Simulation summary

Q: What does HISS give for a Ga dangling bond (backed by two As and one O) with an added S near the Al2O3/cation-terminated In0.5Ga0.5As(001) interface (0.4 Å into the In0.5Ga0.5As from interface 1, its upper cation-terminated (001) face against Al2O3) (remark: one site in one model; shallow levels aren't counted; a lower structure may be missing; the passivant also bonds to other atoms)?
A: The stable charge with the Fermi level at the VBM of In0.5Ga0.5As is 1 e and the stable charge with the Fermi level at the CBM of In0.5Ga0.5As is -1 e.

Q: What does r2SCAN+rVV10 give for the etch step (*O)SnF3 + H2O(g) → *OH + SnF3(OH)(g) (H2O breaking the last Sn-O back bond; once the site has reacted with 2 HF; Sn in place of the reacting Si atom; the site also has a dative bond to *OH) on (101)-oriented α-cristobalite SiO2 with 4.9 single surface silanol groups per square nanometer (in-plane cell area of 1.63 nm²) (remark: other bonds change too)?
A: The highest occupied level of the slab (after the step, with any gaseous product gone, relative to vacuum) is -7.59 eV, the lowest unoccupied level of the slab (after the step, with any gaseous product gone, relative to vacuum) is -1.25 eV and the change in the cell's outward dipole (after the step, with any gaseous product gone, from the surface before the step) is 1.12 e Å.